DFT results

- tetragonal Ba₂Pt₃AgGa₄ (space group #115): r²SCAN dNN(Pt–Ga) 2.60 Å, dNN(Ag–Ga) 2.61 Å, dNN(Ba–Ga) 3.44 Å
- orthorhombic CaAgO₂ (space group #51): r²SCAN dNN(Ag–O) 2.11 Å, dNN(Ca–O) 2.32 Å
- Ta3W13 (space group Amm2): r²SCAN NN W–W separation 2.73 Å, dNN(Ta–W) 2.76 Å
- monoclinic Ti₂Mo₆Al (space group #12): r²SCAN NN Mo–Mo separation 2.56 Å, dNN(Ti–Mo) 2.69 Å, dNN(Mo–Al) 2.74 Å
- rhombohedral CsUF₆ (space group #148): r²SCAN+U dNN(U–F) 2.08 Å, dNN(Cs–F) 3.10 Å
- rhombohedral La₂Ir₅Ga₂ (space group #166): r²SCAN dNN(Ir–Ga) 2.52 Å, NN Ir–Ir separation 2.66 Å, dNN(La–Ir) 3.12 Å, dNN(La–Ga) 3.22 Å
- Ca2PtCu2 (space group Immm): r²SCAN NN Cu–Cu separation 2.47 Å, dNN(Pt–Cu) 2.59 Å, dNN(Ca–Cu) 2.98 Å
- monoclinic Li₅Mn₂CrO₈ (space group #12): r²SCAN+U dNN(Mn–O) 1.89 Å, dNN(Cr–O) 1.97 Å, dNN(Li–O) 2.02 Å
- orthorhombic Fe₆BC (space group #26): r²SCAN dNN(Fe–C) 2.02 Å, dNN(Fe–B) 2.06 Å
- Pd5InSe (space group P4/mmm): r²SCAN dNN(Pd–Se) 2.56 Å, dNN(Pd–In) 2.82 Å, NN Pd–Pd separation 2.82 Å
- tetragonal SrThNb₂O₈ (space group #82): r²SCAN dNN(Nb–O) 1.87 Å, dNN(Th–O) 2.42 Å, dNN(Sr–O) 2.54 Å
- ZnV2Se4 (space group I41/amd): r²SCAN dNN(Zn–Se) 2.43 Å, dNN(V–Se) 2.56 Å